Formula & Space group & System & Theory & Remark & Result \\
\hline
monoclinic ZrO2 & P21/c & C on O's site, in its lowest form at each charge & HSE & the supercell may bias an open shell's anisotropy; not checked against measurements & lowest eigenvalue of the elastic dipole tensor in charge state +3, with the Fermi level at the VBM (positive for lattice expansion) -4.7 eV; elastic dipole P_mid (intermediate eigenvalue, positive for outward expansion of the crystal), charge +3, EF = VBM 2.2 eV; maximum eigenvalue of the elastic dipole tensor Pij for q = +3 and EF = E_VBM (positive = expansive) 7.9 eV \\
fcc Ir & Fm-3m & substitutional P & r²SCAN & the same calculation in PBEsol missed its lab check & lowest principal value of the force dipole tensor (positive when it dilates the crystal) -1.2 eV; middle principal value of the elastic dipole tensor Pij (positive = expands the crystal) -1.2 eV; largest principal value of the elastic dipole tensor (positive for lattice expansion) 2.5 eV \\
zinc-blende GaP & - & Mn-for-Ga substitution, in its lowest form at each charge & HSE & not checked against measurements & P_min (q = 0), lowest principal value of the elastic dipole tensor Pij (P > 0 for expansion) -1.9 eV; intermediate principal elastic dipole component, charge 0 (sign convention: positive = expansive) 3.3 eV; largest principal value of the elastic dipole tensor in charge state 0 (positive for lattice expansion) 3.3 eV \\
Rh & Fm-3m & monovacancy neighboring substitutional Cu, in the lowest form on its migration path & RPBE & a rival form or path lies close; the same calculation in PBEsol missed its lab check & lowest principal value of the force dipole tensor (positive when it dilates the crystal) -9.2 eV; middle principal value of the elastic dipole tensor Pij (positive = expands the crystal) -8.7 eV; largest principal value of the elastic dipole tensor (positive for lattice expansion) -8.2 eV \\
zinc-blende BN & - & H in an interstitial position neighboring a C-for-B substitution, in its lowest form at each charge & HSE & not checked against measurements & lowest eigenvalue of the elastic dipole tensor in charge state -2, with the Fermi level at the VBM (positive for lattice expansion) 6.9 eV; elastic dipole P_mid (intermediate eigenvalue, positive for outward expansion of the crystal), charge -2, EF = VBM 26.3 eV; maximum eigenvalue of the elastic dipole tensor Pij for q = -2 and EF = E_VBM (positive = expansive) 47.3 eV \\
Si-I & - & substitutional Rh, in its lowest form at each charge & HSE & - & P_min (q = 0), lowest principal value of the elastic dipole tensor Pij (P > 0 for expansion) -5.7 eV; intermediate principal elastic dipole component, charge 0 (sign convention: positive = expansive) -4.8 eV; largest principal value of the elastic dipole tensor in charge state 0 (positive for lattice expansion) 3.3 eV \\
wurtzite ZnO & P63mc & H in an interstitial position neighboring a Zn monovacancy, in its lowest form at each charge & HSE & not checked against measurements & lowest eigenvalue of the elastic dipole tensor in charge state -1, with the Fermi level at the VBM (positive for lattice expansion) -0.9 eV; elastic dipole P_mid (intermediate eigenvalue, positive for outward expansion of the crystal), charge -1, EF = VBM 0.2 eV; maximum eigenvalue of the elastic dipole tensor Pij for q = -1 and EF = E_VBM (positive = expansive) 0.9 eV \\
ZrSiO4 & I41/amd & O monovacancy, in its lowest form at each charge & HSE & not checked against measurements & lowest eigenvalue of the elastic dipole tensor in charge state +2, with the Fermi level at the VBM (positive for lattice expansion) -5.0 eV; elastic dipole P_mid (intermediate eigenvalue, positive for outward expansion of the crystal), charge +2, EF = VBM 2.8 eV; maximum eigenvalue of the elastic dipole tensor Pij for q = +2 and EF = E_VBM (positive = expansive) 12.4 eV \\